Calculated properties

Compound  Symmetry  Case  experimental value  Method  Remark  Electron effective mass [m_e]
In2GaAlP4  R3m  -1.6% isotropic strain within the (0001) plane  -  LAK  -  0.18
silver metasilicate  P2_12_12_1  -0.75% isotropic strain within the (001) plane  -  r²SCAN  -  0.50
actinium sesquioxide  P-3m1  ε_biax = -3% in the (0001) plane, all other strains zero  -  HSE  doubtful  0.84
Zn2Si2As3Sb  C2  -  -  HSEsol  -  0.15
PbP2O6  P-31m  under an applied pressure of 7.5 GPa  -  DFT-LDA  -  0.80
ordered ZnS0.2Te0.8  Imm2  -  -  GGA-PBEsol  -  0.10
calcite-type indium(III) borate  -  -2% strain applied along the [1-100] axis  -  r²SCAN  -  0.45
C18H10Cl2  P-1  at 2 GPa  -  rVV10  doubtful: two programs disagree under rVV10  5.05
beta-zinc pyrovanadate  C2/m  ε_biax = -4.5% in the (001) plane, all other strains zero  -  GGA-PBEsol  doubtful: it relaxed to a cell whose proportions differ from the given one's by over 8%  1.30
B3N2P  Fmm2  -  -  r²SCAN+D3(BJ)  -  0.44
PbNiC2O6  R-3m  at 7.5 GPa  -  r²SCAN  doubtful: two programs disagree under PBEsol  1.70
MgCdCoAs2O8  P1  -0.8% isotropic strain within the (001) plane  -  r²SCAN  -  0.39
C10H14O4Pt  P-1  -  -  HSE06+D3(BJ)  doubtful  2.59
Ge2N2O  Cmc21  +2.25% shear strain between [100] and [010]  -  r²SCAN  -  0.32
dialuminium titanium pentaoxide  Pnnm  +3% isotropic strain within the (010) plane  -  WC  -  2.09
Hg2Zn5S7  I-4m2  ε_biax = -3% in the (001) plane, all other strains zero  -  GGA-PBEsol  -  0.15
Cs2CrF5  P4/mmm  -  -  r²SCAN  doubtful  1.48
Ar  Im-3m  at 2 GPa  Ar (solid, Fm-3m) at ambient pressure: electron mass 0.45 m_e (from Wannier series of CH3I impurity, impurity exciton spectra)  HSE06+D3  -  0.52
Ge2H12B2N2  P2_1/c  under an applied pressure of 2 GPa  -  r²SCAN+rVV10  -  0.59
PbZnSn2SeS3  Cm  -  -  MGGAC  doubtful: the gap is so narrow that the bands may be inverted  0.27
InGa3Al2N6  C222  -  -  TASK  -  0.23
Ca2OF2  P-3m1  -  -  r²SCAN  -  0.48
C5H4P2O3Se2  P-1  -  -  rVV10  doubtful: the cell isn't fully relaxed  2.53
Mg2MnCdSeTe3  Pm  in the Mg2CdHgSeTe3 lattice  -  EV93  -  2.42